Calculated properties

According to r2SCAN+D3(BJ), a tungsten-for-magnesium substitution in magnesium aluminium oxide (No. 63) (1 in 6) has a total magnetic moment per cell of 2 Bohr magnetons and a maximum atom-resolved spin moment of 1.099 Bohr magnetons.